DFT results

formula	space group	case	theory	remark	surface energy [J/m²]
rhombohedral ordered AlP0.6As0.4	R3m, No. 160	(11-20)-oriented surface, slab thickness = 7.9 Å	DFT (PBEsol)	-	0.88
tetragonal ordered Zr0.5Ti0.5O2	I-4m2, No. 119	(100)-oriented surface, slab thickness = 9.7 Å	DFT (PBEsol)	-	0.80
orthorhombic PtNiSi2	Pmc21, No. 26	(010)-oriented surface, slab thickness = 5.8 Å	MACE-MPA-0 (machine-learned potential)	-	1.77
AgSe	C2/c	(010) surface, 4.1 Å film	DFT (PBEsol)	doubtful	0.75
monoclinic Cu2GeS3	Cc	(010) surface, 5.7 Å film	DFT (LDA)	doubtful: it includes the strain energy of another functional's geometry	0.59
tetragonal Hf3Ge2	P4/mbm, No. 127	(100)-oriented surface, slab thickness = 3.5 Å	DFT (r2SCAN)	doubtful: it includes the strain energy of another functional's geometry	2.33
CdZnS2	P3m1	(11-20) surface, 3.9 Å film	PBE+D3	doubtful: it includes the strain energy of another functional's geometry	0.57
trigonal SnGe2S3	P3m1, No. 156	(11-20)-oriented surface, slab thickness = 5.8 Å	DFT (PBEsol)	-	0.42
monoclinic Pb2SnS3	P21/m, No. 11	(010)-oriented surface, slab thickness = 8.4 Å	optB86b-vdW	doubtful: it includes the strain energy of another functional's geometry	0.40
monoclinic Na2LiRh3O6	C2/m, No. 12	(010)-oriented surface, slab thickness = 14.1 Å	DFT (PBE)	-	1.58
tetragonal ScBSe3	I-4m2, No. 119	(100)-oriented surface, slab thickness = 5.4 Å	DFT (LDA)	doubtful: it includes the strain energy of another functional's geometry	0.94
tetragonal ordered CdS0.5Se0.5	P4/mmm, No. 123	(110)-oriented surface, slab thickness = 10.9 Å	RPBE	doubtful: it includes the strain energy of another functional's geometry	0.03